Simulation summary

MACE-MPA-0 (machine-learned potential) run on Mo₅Co₃Ni₂ (Cm, no. 8), P = 10 GPa finished: atomic volume = 12.6 Å3/atom